First-principles data

With HSE06-D3(BJ)//r²SCAN+rVV10, we obtain for the reaction Cl* + H* → HCl(g) (recombinative desorption) at the two atoms of one dimer (Si-Cl and Si-H) on otherwise H-covered Si(001)-2×1, with one Sn atom just under the site (2.36 nm² cell) (remark: not checked against measurements) an E_rxn to fully separated products of 2.93 eV.
Calculations on *MoO2NCl + *H → *MoO2N + *HCl over Mo/N-terminated β-phase Mo2N(001) with RPBE//rev-vdW-DF2 (remark: this method puts whole depositions too far uphill) yield an energy change of the surface reaction, each species adsorbed on its own of 1.67 eV.